First-principles data

SnZrS4 [P2/m], sheet, layer count 2 / CHGNet 0.3.0+D3(BJ) (machine-learned potential) / cleavage energy: 0.42 J/m2
InScSe3 [P3m1], sheet, layer count 2 / HSE06 / theoretical band gap: 0.00 eV